Calculated properties

compound; symmetry; case; functional; result
F6Li2Te; P-31m; -; PBEsol; ε_s 22.3
MoNi2; Fd-3m; cell parameters taken from NbNi2; r2SCAN; theoretical energy gap 0.00 eV
NbRuIrCo; Pmmm; -; rMS-RPBEl; "electronic DOS in a window of about ±0.2 eV centered on the Fermi energy 0.764 states/eV per atom; avg. Fermi velocity v_F 4.209 10⁵ m/s"
LaO3Y; P-3m1; P = 7.5 GPa; evGW@r2SCAN; theoretical energy gap 6.11 eV